Computed values

formula	case	method	remark	recoil energy threshold [eV]	recoil threshold in units of the frozen-atom removal energy
dimerized Si(100) (2×1) carrying 3.4 F atoms/nm² on former H sites of an adlayer of one H per dimer atom	recoil ejection of SiF from the surface, COM kick to SiF along the outward normal, 3 Si-Si bonds to slab, group's Si at depth 1.51 Å from topmost atom, A_cell = 1.18 nm², T = 0 K	r²SCAN molecular dynamics	this method missed its lab check on differences between elements' cohesive energies; the threshold for a recoil of one of its atoms alone could be quite different	8.46	1.32